{"formula": "zincblende boron nitride", "case": "+2.4% (110) biaxial strain, out-of-plane dimension fixed", "xc": "HSE06", "calculated band gap Eg [eV]": 5.71, "measured": "unstrained BN (cubic, F-43m): band gap 6.0 eV"}
{"formula": "Mg4CdS5", "sg": "I-4m2", "xc": "r²SCAN", "calculated band gap Eg [eV]": 3.25}